Br$_{5}$ClTi$_{2}$ in Amm2 by optB86b-vdW (remark: doubtful: it includes the strain energy of another functional's geometry) → energy of formation -1.60 eV per atom
Sn2SSeTe2 in P1 by GGA-PBEsol → energy of formation -0.17 eV per atom
NbAg5 in P4/mmm by MACE-MPA-0 (machine-learned potential) → energy of formation 0.09 eV per atom
Ga7AlP4Bi4 in R3m by r²SCAN → energy of formation -0.13 eV per atom